Computed values

Calculations on the (110) AuLiGa surface in F-43m (10.6 Å film) with PET-MAD-S 1.6 (machine-learned potential) yield a surface energy per unit area of 0.6 J/m2. Calculations on the (11-20) BeSiP2 surface in R3m (7.2 Å film) with PET-OMat-S (machine-learned potential) yield a surface energy per unit area of 0.9 J/m2. Calculations on the (001) LiCoAs surface in P4/nmm (18.2 Å film) with LDA (VWN) (remark: doubtful: it includes the strain energy of another functional's geometry) yield a surface energy per unit area of 0.5 J/m2. With DFT-PBE, we obtain for the (100) LaAgOS surface in P4/nmm (8.1 Å film) (remark: doubtful: it includes the strain energy of another functional's geometry) a surface energy per unit area of 0.8 J/m2.